Cu₂MoSe₄ (I4̄2m, #121) was studied in HSE12s, where its CBM effective mass equals 1.17 m₀.
Within DFT (r2SCAN), SrAu₁₁Cu (P1̄, #2) is found to have a length of lattice vector a of 5.592 Å, a b-axis lattice constant of 7.092 Å and a cell parameter along the c axis of 7.235 Å.